Nb1 S1 Se1 (C2/m) by optB88-vdW => density of states N(E) averaged over approximately EF ± 0.4 eV 0.549 states/eV per atom